Simulation summary

| Formula | Space group | System | Theory | Remark | Structural energy difference relative to the P3m1 form [meV per atom] |
|---|---|---|---|---|---|
| 6H-SiC | - | initially P63mc | r2SCAN meta-GGA | doubtful: it includes the strain energy of another functional's geometry | -0.33 |
| zinc-blende ZnS | F-43m | - | MACE-MPA-0+D3(BJ) (machine-learned potential) | - | -1.48 |